Simulation summary

PBE0-D3(BJ)//ωB97X-D3(BJ) gives the gas-phase dissociative ionization e⁻ + Co(CO)2(NO)(thf) → Co(CO)(NO)(thf)⁺ + CO + 2 e⁻ (thf: tetrahydrofuran) (remark: not checked against measurements) a thermochemical threshold energy at 0 K of 7.60 eV. r2SCAN-D4//ωB97X-D3(BJ) gives the gas-phase dissociative ionization e⁻ + Zr(vinyl)(NMe2)3 → Zr(vinyl)(NMe2)2 + NMe2⁺ (rearranged) + 2 e⁻ (remark: not checked against measurements) a thermochemical threshold energy at 0 K of 9.50 eV. CCSD(T)//ωB97X-D3(BJ) predicts that the gas-phase dissociative electron attachment e⁻ + Ga(MeCp)Me → GaMe + MeCp⁻ (remark: not checked against measurements) has a thermochemical threshold energy at 0 K of -0.45 eV. CCSD(T)//ωB97X-D3(BJ) gives dissociative electron capture by Ta(SH)5 in the gas phase giving Ta(SH)4 + SH⁻ (remark: not checked against measurements) a thermochemical threshold energy at 0 K of 0.32 eV. B2GP-PLYP-D3(BJ)//ωB97X-D3(BJ) predicts that the gas-phase dissociative electron attachment e⁻ + Zr(OMe)4(OMe2) → Zr(OMe)3(OMe2) + OCH3⁻ (remark: not checked against measurements) has a thermochemical threshold energy at 0 K of 3.43 eV. PBE0-D3(BJ)//ωB97X-D3(BJ) gives the gas-phase dissociative electron attachment e⁻ + BCl2(hmds) → BCl(hmds) + Cl⁻ (hmds: bis(trimethylsilyl)amido) (remark: not checked against measurements) a thermochemical threshold energy at 0 K of 1.34 eV. CCSD(T)//ωB97X-D3(BJ) predicts that the gas-phase dissociative ionization e⁻ + Nb(NtBu)(OH) → Nb(NtBu) + OH⁺ + 2 e⁻ (remark: not checked against measurements; a ground state's spin is unsure) has a thermochemical threshold energy at 0 K of 17.81 eV. CCSD(T)//ωB97X-D3(BJ) gives the PH3⁺ + Co(CO)2(NO) + 2e⁻ fragmentation channel of gas-phase Co(CO)2(NO)(PH3) under electron impact (remark: not checked against measurements; some of this molecule's thresholds have a large triples correction) a thermochemical threshold energy at 0 K of 11.36 eV. B2GP-PLYP-D3(BJ)//ωB97X-D3(BJ) predicts that the gas-phase dissociative electron attachment e⁻ + Hf(SiCl3)(NMe2)3 → Hf(SiCl3)(NMe2)2 + NMe2⁻ (remark: not checked against measurements) has a thermochemical threshold energy at 0 K of 4.17 eV. CCSD(T)//ωB97X-D3(BJ) predicts that the gas-phase dissociative ionization e⁻ + Ru(OMe)3 → Ru(OMe)2 + OCH3⁺ (rearranged) + 2 e⁻ (remark: not checked against measurements) has a thermochemical threshold energy at 0 K of 10.05 eV. PBE0-D3(BJ)//ωB97X-D3(BJ) gives the gas-phase dissociative electron attachment e⁻ + Y(NH2)(NEtMe)2 → Y(NEtMe)2⁻ + NH2 (remark: not checked against measurements) a thermochemical threshold energy at 0 K of 3.40 eV. PBE0-D3(BJ)//ωB97X-D3(BJ) predicts that the gas-phase dissociative ionization e⁻ + Ge(NH2)(dmamp) → Ge(dmamp) + NH2⁺ + 2 e⁻ (dmamp: 1-dimethylamino-2-methyl-2-propoxo) (remark: not checked against measurements) has a thermochemical threshold energy at 0 K of 14.47 eV.